Calculated properties

Crystal & Space group & System & Theory & Remark & Overall ΔE per removed atom [eV] \\
\hline
HfF$_{4}$(100) with a single extra HfF$_{4}$ formula unit & - & reaction Hf* + 4 F* + 2 HI(g) → HfF2I2(g) + 2 HF(g) at the added Hf atom (originally bonded to 6 F), in-plane supercell area: 1.52 nm2 & HSE06-D3(BJ)//r²SCAN+rVV10 & r2SCAN+rVV10 missed its lab check on which materials etch & 2.14 \\
amorphous ZrF$_{4}$ model & - & reaction Zr* + 4 F* + 4 HI(g) → Zr vacancy + ZrI4(g) + 4 HF(g) at a top Zr atom (originally bonded to 6 F), in-plane supercell area: 1.39 nm2 & HSE06-D3(BJ)//r²SCAN+rVV10 & r2SCAN+rVV10 missed its lab check on which materials etch; one site of one small amorphous model & 3.47 \\
SrF2(111) & - & reaction Sr* + 2 F* + CH3COOH(g) → Sr vacancy + SrF(CH3COO)(g) + HF(g) at a top Sr atom (originally bonded to 7 F), 1.29 nm² cell & RPBE//r²SCAN+rVV10 & r2SCAN+rVV10 missed its lab check on which materials etch & 4.81 \\
fluorinated ($\bar{1}$11) surface of monoclinic ZrO$_{2}$ with 18.0 F atoms per nm² & - & reaction Zr* + 4 F* + 2 PEt3(g) → Zr vacancy + ZrF4(PEt3)2(g) at a top Zr atom (originally bonded to 6 F; already out on the surface, 6.4 Å from its lattice site), 1.33 nm² cell of a rebuilt version of the surface & HSE06-D3(BJ)//r²SCAN+rVV10 & not checked against measurements; the surface has many rebuilt forms, and lower ones may exist; the surface is metastable, as it has a lower form & 0.62 \\
GaF$_{3}$(01$\bar{1}$2) surface at its five-coordinated site & - & reaction Ga* + 3 F* + CH3CN(g) → Ga vacancy + GaF3(CH3CN)(g) at a top Ga atom (originally bonded to 5 F), in-plane supercell area: 2.01 nm2 & ωB97M-V//r²SCAN+rVV10 & not checked against measurements & 3.35 \\
YF$_{3}$(010) with a single extra YF$_{3}$ formula unit & - & reaction Y* + 3 F* + 2 CH4(g) → YF(CH3)2(g) + 2 HF(g) at the added Y atom (originally bonded to 6 F), in-plane supercell area: 1.66 nm2 & rev-vdW-DF2//r²SCAN+rVV10 & r2SCAN+rVV10 missed its lab check on which materials etch & 8.37 \\
MgF$_{2}$ in its bulk form & P42/mnm & etch reaction MgF2(s) + 2 CH3OH(g) → Mg(OCH3)2(g) + 2 HF(g) & ωB97M-V//r²SCAN+rVV10 & only r2SCAN+rVV10 has a lab check's verdict & 5.51 \\
(10$\bar{1}$0) surface of LaCl$_{3}$ & - & reaction La* + 3 Cl* + 2 Hdmae(g) → La vacancy + LaCl(dmae)2(g) + 2 HCl(g) (dmae = 2-dimethylaminoethoxide) at a top La atom (originally bonded to 8 Cl), in-plane supercell area: 1.96 nm2 & ωB97M-V//r²SCAN+rVV10 & r2SCAN+rVV10 missed its lab check on which materials etch & 5.26 \\